Simulation summary

We ran PBE on La2YAl3O9 (Cmmm) (+1.2% equibiaxial strain in (001)) and found that its computed direct gap Eg,dir is 3.348 eV.
When ZrSiC2 (P63mc) (cell parameters taken from TiSiC2) is calculated with WC, the computed direct gap Eg,dir is 0.421 eV.